Within DFT-HSE06, V substituting for Sn in BaCu2SnSe4 (Ama2) (1 in 4) (remark: doubtful: it includes the strain energy of another functional's geometry) is found to have a substitution energy E_sub of -0.68 eV.
Within MACE-MPA-0 (machine-learned potential), a substitutional Sc impurity at the Hf site (Sc_Hf) (6-fold site) in Hf₂Rh (Fd3̄m) (1 in 16) is found to have a substitution energy E_sub of 0.00 eV.
Cd substituting for V in Mg2VO4 (Fd-3m) (1 in 4) was studied in AM05 (remark: doubtful: it includes the strain energy of another functional's geometry), where its substitution energy E_sub equals 2.96 eV.
Within DFT-PBEsol, a substitutional Cl impurity at the O site (Cl_O) in ScCuOS (R3̄m) (1 in 8) is found to have a substitution energy E_sub of 4.41 eV.
A substitutional Ni impurity at the Al site (Ni_Al) (next to 9 Al and 5 Ru) in Ru₂Al₃ (I4/mmm) (1 in 27) was studied in vdW-DF-cx (remark: doubtful: it includes the strain energy of another functional's geometry), where its substitution energy E_sub equals 1.52 eV.
Within DFT-HSE06, a substitutional Cu impurity at the Ag site (Cu_Ag) in Ca₂Pd₂Ag (C2/m) (1 in 6) (remark: doubtful: it includes the strain energy of another functional's geometry) is found to have a substitution energy E_sub of 0.14 eV.
Within DFT-r2SCAN, a substitutional Mo impurity at the vanadium site (Mo_V) in B-vanadium pentoxide (1 in 12) is found to have a substitution energy E_sub of 0.98 eV.
A substitutional Ge impurity at the Bi site (Ge_Bi) in Pd₆BBi₂ (Fm3̄m) (1 in 8) was studied in DFT-r2SCAN (remark: doubtful), where its substitution energy E_sub equals 0.15 eV.
A substitutional Au impurity at the Pt site (Au_Pt) (site 1 of 2) in D022 VPt₃ (I4/mmm) (1 in 24) was studied in DFT-PBEsol, where its substitution energy E_sub equals 0.53 eV.
A substitutional Pb impurity at the Tl site (Pb_Tl) in Tl₃TaS₄ (I4̄3m) (1 in 12) was studied in DFT-PBEsol, where its substitution energy E_sub equals 1.05 eV.
A substitutional Sn impurity at the As site (Sn_As) (site 1 of 4) in In₅AlN₂As₄ (P3m1) (1 in 12) was studied in DFT-r2SCAN, where its substitution energy E_sub equals 1.71 eV.
Within DFT-PBEsol, a substitutional Si impurity at the C site (Si_C) (site 2 of 3) in Ta₄TiC₅ (R3̄m) (1 in 20) is found to have a substitution energy E_sub of 3.76 eV.
Within DFT-r2SCAN, a substitutional Ca impurity at the Mg site (Ca_Mg) (site 1 of 2) in Mg₃HfZr₁₂ (P4/mmm) (1 in 6) is found to have a substitution energy E_sub of 1.71 eV.
Within DFT (LDA), P substituting for Sn (site 5 of 5) in Sn5Ge3Si4 (Pm) (1 in 10) (remark: doubtful: it includes the strain energy of another functional's geometry) is found to have a substitution energy E_sub of 0.09 eV.
Ba substituting for Cs in CsCaHF2 (P4/mmm) (1 in 8) was studied in DFT-r2SCAN, where its substitution energy E_sub equals 1.33 eV.
A substitutional Zn impurity at the Ni site (Zn_Ni) in Ca₄Ni (R3̄m) (1 in 7) was studied in DFT-r2SCAN, where its substitution energy E_sub equals -0.09 eV.
Au substituting for Pd (10-fold site) in Ti3Co2Pd2As4 (Pm) (1 in 6) was studied in PET-OMAD-S (machine-learned potential), where its substitution energy E_sub equals 1.06 eV.
A substitutional Nb impurity at the Mo site (Nb_Mo) in sodium molybdate (Na₂MoO₄) (Fddd) (1 in 4) was studied in DFT-HSE06, where its substitution energy E_sub equals 1.24 eV.
A substitutional Ga impurity at the Si site (Ga_Si) (site 1 of 2) in TaSiC₂ (Cm) (1 in 12) was studied in optB88-vdW (remark: doubtful: it includes the strain energy of another functional's geometry), where its substitution energy E_sub equals 0.62 eV.
Zn substituting for Sn in TiCoSn (Pnma) (1 in 8) was studied in DFT-r2SCAN, where its substitution energy E_sub equals 0.89 eV.
A substitutional B impurity at the C site (B_C) in Ge₅Si₂C (Cmm2) (1 in 4) was studied in DFT-r2SCAN, where its substitution energy E_sub equals -1.28 eV.
A substitutional Ga impurity at the Hg site (Ga_Hg) (site 1 of 3) in Cd₅Hg₃Se₄Te₄ (Pm) (1 in 6) was studied in DFT (LDA) (remark: doubtful: it includes the strain energy of another functional's geometry), where its substitution energy E_sub equals 0.01 eV.
A substitutional Pt impurity at the Ir site (Pt_Ir) in TaMoIr₂ (P4/mmm) (1 in 16) was studied in DFT-PBEsol, where its substitution energy E_sub equals -0.27 eV.
Within r2SCAN+D3(BJ)-ATM, a substitutional Ba impurity at the Lu site (Ba_Lu) in scheelite lutetium orthovanadate (1 in 4) is found to have a substitution energy E_sub of 5.21 eV.